crystal, system, functional, remark, harmonic frequency [cm^-1], harmonic vibrational frequency upon H-to-D isotopic substitution [cm^-1]
H-terminated Si(110) (apart from the reaction site), "band of the wag of BH2 bonded to two Ge (one mode per cell) at the reacting site after the step B2H6(g) → BH3* + BH3(g) (at two bonded surface atoms (bare Ge and bare Ge)), computational cell 1.3 nm² in area", r²SCAN+rVV10, the product may have lower forms, 714, 536